DFT results

crystal & space group & system & theory & result \\
\hline
trigonal Mg6Si4C4O7 & P-3m1 & - & DFT (r2SCAN) & mean atomic volume 9.7 Å^3/atom \\
hexagonal BaBe5 & P6/mmm & (21-30) surface plane & DFT (PBEsol) & E_surf 0.38 J/m2 \\
tetragonal Tm3As2S3 & I4/mmm & - & r²SCAN+rVV10 & mean atomic volume 20.5 Å^3/atom \\
NiAs-type VTe & P6_3/mmc & - & r²SCANh & calculated band-gap energy 1.42 eV \\
rhombohedral Cs2NaPd3IrTe6 & R-3m & - & r²SCAN+rVV10 & ρ 6.62 g cm⁻³; energy relative to competing phases 25 meV per atom; cohesive energy per atom 3.66 eV atom⁻¹ \\
trigonal Ba4In8AsP7 & P3m1 & - & hybrid DFT (HSE06) & calculated band-gap energy 0.70 eV \\
In4S3 & C2/m & temperature: 600, bands: hse06, carriers: holes, doping: 19 & AMSET without the carriers' screening of phonons (r²SCAN's bands fitted to HSE06's, with spin-orbit coupling) & p-type Seebeck coefficient S (10¹⁹ cm⁻³, 600 K, AMSET) 342 μV/K; AMSET power factor S²σ at optimal hole doping at 600 K 2.1 μW/(cm K²); (S²σ)_max for hole doping along the highest-PF axis (AMSET, T = 600 K) 2.5 μW/(cm K²); ratio of the maximum p-type power factor along the best axis to the worst-axis power factor at the same carrier concentration (AMSET, 600 K) 2.4; dimensionless figure of merit at 600 K, optimized over hole concentration, for an assumed phonon thermal conductivity 0.12 \\
triclinic TlLa2TaMo2O12 & P-1 & - & DFT (r2SCAN) & mean atomic volume 15.0 Å^3/atom \\